Relaxed structures from a DFT study of the gas-phase ligand exchange SnCl2 + Ga(CH3)3 → Sn(CH3)Cl + Ga(CH3)2Cl

They can include metastable forms and fragments. Learned potentials proposed many of the starting structures.

The products' complex (3 C, 2 Cl, 1 Ga, 9 H and 1 Sn atoms, singlet), relaxed in ωB97X-D3(BJ):
16
pbc="F F F"
Sn 0.74 2.397 1.152
Cl 1.721 0.813 -0.642
Cl -1.486 1.234 0.536
Ga -0.382 -0.231 -0.966
C -0.272 -1.955 -0.056
H 0.381 -2.646 -0.611
H -1.27 -2.414 0.025
H 0.136 -1.835 0.958
C 1.102 0.925 2.695
H 2.166 0.939 2.983
H 0.843 -0.087 2.353
H 0.499 1.161 3.588
C -0.959 0.338 -2.741
H -2.013 0.071 -2.914
H -0.349 -0.141 -3.523
H -0.857 1.429 -2.841

An intermediate (3 C, 2 Cl, 1 Ga, 9 H and 1 Sn atoms, singlet), relaxed in ωB97X-D3(BJ):
16
pbc="F F F"
Sn -0.17 1.638 2.13
Cl 1.825 1.277 3.346
Cl -0.878 -0.772 2.162
Ga -0.334 -0.341 -0.176
C 0.529 -2.005 -0.737
H 1.379 -2.24 -0.079
H 0.906 -1.925 -1.77
H -0.178 -2.848 -0.699
C -2.004 0.475 -0.825
H -2.826 -0.257 -0.807
H -2.316 1.34 -0.218
H -1.885 0.826 -1.863
C 1.224 1.075 0.014
H 1.306 0.981 -1.087
H 1.307 2.168 0.149
H 2.114 0.61 0.458

The reactants' complex (3 C, 2 Cl, 1 Ga, 9 H and 1 Sn atoms, singlet), relaxed in ωB97X-D3(BJ):
16
pbc="F F F"
Sn 1.545 -0.842 -1.485
Cl 3.781 -0.162 -1.291
Cl 1.832 -3.118 -0.977
Ga -0.549 0.296 0.098
C -1.837 -1.179 -0.073
H -1.333 -2.155 -0.143
H -2.496 -1.056 -0.945
H -2.478 -1.204 0.825
C -0.853 2.17 -0.4
H -1.558 2.269 -1.239
H -1.283 2.711 0.46
H 0.087 2.676 -0.667
C 1.091 -0.069 1.223
H 1.507 -1.088 1.271
H 1.911 0.656 1.123
H 0.634 0.097 2.219
